First-principles data

- Co4AuAl5 (P4/mmm): r2SCAN stiffness coefficient c$_{11}$ 284 GPa, stiffness coefficient c$_{12}$ 106 GPa, stiffness coefficient c$_{13}$ 127 GPa, stiffness coefficient c$_{33}$ 241 GPa, stiffness coefficient c$_{44}$ 101 GPa, stiffness coefficient c$_{66}$ 125 GPa